clean Rh(111) surface, C atom (bonded to 3 H and C) of intact adsorbed EtCOOH, at a coverage of 1.01/nm²
functional: PBEsol ΔSCF on r2SCAN+rVV10 geometries
remark: not checked against measurements; the hole is probably overscreened in this small cell; a charge-transfer final state, so the main line may lie higher
ΔE<sub>B</sub>(C 1s) relative to C bonded to 3 H and C in C2H5COOH(g), after adding the adsorbate-free surface's work function Φ: -0.26 eV

surface dissociation step CH<sub>3</sub>CH(CH<sub>3</sub>)NHCCH* + * → CH<sub>3</sub>CH(CH<sub>3</sub>)NCCH* + H* on Co/Si-terminated CoSi(100)
functional: optB88-vdW//rev-vdW-DF2
remark: the same calculation in rev-vdW-DF2 missed its lab check
intrinsic activation energy of the surface step, from the adsorbed reactant: 0.86 eV
TS energy vs. gas-phase reactant: -1.97 eV

Ag at the Σ9 (111)/(-1-15)[1-10] asymmetric tilt grain boundary in fcc Cu, one solute atom per 1.00 nm²
functional: RPBE
remark: only its sign in r2SCAN was checked against measurements
Rice-Wang embrittlement energy per solute atom, signed negative for embrittlers and positive for cohesion enhancers, solute at its lowest-energy site on either fracture surface: -0.29 eV

gas-phase reaction Si(CH3)3(NHSi(CH3)3) + cyclo[CH2SiH2CH2SiH2] → Si(CH3)3(CH2SiH2CH2SiH2NHSi(CH3)3), second reactant: a molecular model of a carbosilane ring of two Si; surface modeled: a low-k organosilicate
functional: ωB97M-V//ωB97X-D3(BJ)
remark: not checked against measurements
ΔH<sub>rxn</sub> at 298 K: -92.4 kJ/mol
reaction free energy ΔG at 100 °C and 1 bar: -28.0 kJ/mol
reaction free energy ΔG at 200 °C and 1 bar: -9.6 kJ/mol
reaction free energy ΔG at 300 °C and 1 bar: 8.8 kJ/mol
reaction free energy ΔG at 400 °C and 1 bar: 27.2 kJ/mol

isolated neutral As–Xe atom pair, lowest electronic state found, relative to the separated-atom limit
functional: scalar-relativistic MP2
remark: not checked against measurements
interaction energy at a separation of 0.8 Å: 534.3 eV
interaction energy at a separation of 0.9 Å: 332.0 eV
interaction energy at a separation of 1 Å: 214.4 eV
interaction energy at a separation of 1.1 Å: 143.5 eV
interaction energy at a separation of 1.2 Å: 98.29 eV
interaction energy at a separation of 1.3 Å: 68.09 eV

wurtzite AlN, C-for-Al substitution, charge state +1, free-carrier scattering neglected, defect concentration 1 × 10²⁰ cm⁻³, T = 300 K, RTA
functional: r2SCAN + T-matrix and Boltzmann transport
remark: this method missed its lab check on dopants that give free carriers; the defect's scattering is probably a little low
upper cutoff frequency for 50% of the cumulative phonon thermal conductivity: 4.1 THz
phonon mean free path (MFP) at which cumulative κ reaches 50% of the total: 500 nm

dried a-SiO<sub>2</sub> slab with a free OH coverage of 1.4 nm⁻² and strained Si exposed at the surface, surface O atom (bonded to Si, and to C of the adsorbate; 0.2 Å below the adsorbate-free surface's top heavy atom) beside reacted MeCHO (inserted into a surface Si-O bond), at a coverage of 0.69/nm²
functional: r2SCAN ΔSCF on r2SCAN+rVV10 geometries
remark: its lab check passed, but had no case like this; one small patch, and a learned potential made the glass; the surface is metastable, as it has a lower form; other products may be lower
O 1s core-electron binding energy (CEBE) from the adsorbate-free substrate's vacuum level on a scale anchored to one measured line: 538.13 eV
ΔE<sub>B</sub>(O 1s) relative to the substrate line: -0.04 eV
initial-state O 1s chemical shift referenced to the substrate signal: -0.11 eV
ΔBE_final(O 1s) vs. substrate peak: 0.07 eV

an extra H atom in amorphous Ti42Si8N50, mean over cells, no tunneling
functional: PBEsol + harmonic transition-state theory on rescaled r2SCAN geometries and vibrations
remark: not checked against measurements; the glass itself settled at a site, which makes this unsure; for H in metallic glasses such barriers are mostly above the measured ones; a learned potential made the glass; may be off by several orders of magnitude
common logarithm of the diffusion coefficient D (m² s⁻¹) at 25 °C: -33.4
common logarithm of the diffusion coefficient D (m² s⁻¹) at 100 °C: -27.9
common logarithm of the diffusion coefficient D (m² s⁻¹) at 400 °C: -18.2